Computed values

Compound  Symmetry  Case  Theory  Remark  Result
reaction Mo(PhMe)2(g) + 14 H2O(g) → Mo(s) + 14 CO(g) + 22 H2(g)  -  -  ωB97M-V with measured sublimation enthalpies  this method missed its lab check  enthalpy of reaction at 298 K 16.59 eV
amorphous InGaZnO4 of low density (4.75 g/cm³)  -  In atom (neighbours O at 2.16, 2.20, 2.34, 2.44 and 2.47 Å; nearest metal Ga at 3.06 Å; 2.06 Å from the defect) with the most spin in its sphere at an O vacancy (charge +1; the missing O was bonded to 1 In and 3 Zn; nearest metals In at 2.1 Å, Zn at 2.1 Å, Zn at 2.4 Å, Zn at 3.0 Å and Zn at 3.1 Å)  r2SCAN  not checked against measurements; a learned potential made the glass; it may ionize in a larger cell; this method's Ga and In couplings were 30 to 70% too small in two measured radicals; the isotropic part lacks core polarization; this form is never the stable one in HSE06  A_iso(¹¹⁵In) 4854 MHz; ¹¹⁵In A-tensor principal value (smallest by absolute value) 4803 MHz; second-strongest principal hyperfine coupling to the indium-115 nucleus 4805 MHz; strongest principal hyperfine coupling to the indium-115 nucleus 4953 MHz
adsorbate-free Pt(111)  -  Ru atom (in C5H5Ru; bonded to 5 C, and to 4 Pt of the surface) of the adsorbed product of the step RuCp2 → Ru(C5H5)* + C5H5*, surface coverage 0.94 nm⁻²  r2SCAN on r2SCAN+rVV10 geometries  the program warned about the relaxation's electronic state; the product may have lower forms  ground-state Bader charge of Ru 0.56 e; net Bader charge of the core-ionized ruthenium atom, core-hole charge included 0.23 e; Bader electron gain ΔN of the adsorbate in response to core ionization (overestimates the transferred charge) 1.14
CHNH adsorbed on Ru(0001)  -  -  rev-vdW-DF2  this method missed its lab check  E_f [CH4(g)/NH3(g)/H2(g) reference] 0.60 eV
hydroxylated monoclinic HfO2(001), with 7.6 bridging OH per nm²  -  surface Hf atom (bonded to 6 O, and to O of the adsorbate; 1.0 Å below the adsorbate-free surface's top heavy atom) beside reacted acetylacetone (enol) (split into C5H7O2 (on Hf) and H (on O)), coverage 0.95 per nm²  r2SCAN ΔSCF on r2SCAN+rVV10 geometries  its lab check passed, but had no case like this; other products may be lower; less sure for a transition metal in a compound  hafnium 4f7/2 core-electron binding energy shift (ΔCEBE) from the same level in the substrate 0.32 eV; Hf 4f7/2 CLS in the initial-state approximation, relative to the substrate peak 0.20 eV; final-state (screening) contribution to the Hf 4f7/2 binding energy shift from the substrate line 0.12 eV
β-Si3N4  -  C–P defect pair (C_N–P_Si), ground-state structure at each charge state q  HSE06  the pair may not be bound; not checked against measurements  lowest diagonal component of the elastic dipole tensor in its principal axes, for charge state -2 and a Fermi level at the valence band edge (positive if it swells the crystal) 4.4 eV; intermediate principal value of the elastic dipole tensor (positive = expansive) for charge state -2, Fermi level at the VBM 5.1 eV; largest principal value of the elastic dipole tensor in charge state -2 with the Fermi level at the VBM (positive for lattice expansion) 17.6 eV
Cu2O(100) with 5.6 bridging OH per nm² (a model of copper's native oxide)  -  reaction O-H* + HfCp(NMe2)3 → O-Hf(C5H5)(NMe2)2* + HNMe2 (HfCp(NMe2)3 = (cyclopentadienyl)tris(dimethylamido)hafnium), 1.43 nm² cell  optB88-vdW//r2SCAN+rVV10  r2SCAN+rVV10 missed its lab check on barriers  activation energy E_a referenced to the adsorbed state 0.27 eV; E_TS − E(separated reactants) -0.99 eV
Pd2Si  P-62m, no. 189  freestanding 0.32 nm (11-20) film, asymmetric slab of 5 atomic layers, Pd-terminated top surface cut 0.44 Å above the next Pd plane, T = 300 K, transport along [0001]  PBEsol + non-self-consistent spin-orbit coupling on rescaled r2SCAN geometries  not checked against measurements  ballistic-limit G/W 2.03 G₀/nm; area-specific ballistic conductance G_bal/A 0.490 ×10¹⁵ S/m²; per-area ballistic conductance ratio (G/A)/(G/A)_bulk 1.03; σ/σ_bulk (same constant τ) 0.561